Calculated properties

ordered Mg₀.₂Cd₀.₈O in Cm, uniaxial strain ε = +2% along [010]; DFT (PBEsol); E_strain 1.004 meV/atom; uniaxial stress (tension positive) 1.054 GPa